{"formula": "hexagonal U₃O₈", "case": "Amm2 symmetry before relaxation", "xc": "GGA-PBEsol", "net magnetization [μ_B/atom]": 0.2}